SiClOCH(CH2N(CH3)2)(CH3) adsorbed on Ni/Si-terminated NiSi(111); rev-vdW-DF2; intra-adsorbate Si–Cl bond length 2.12 Å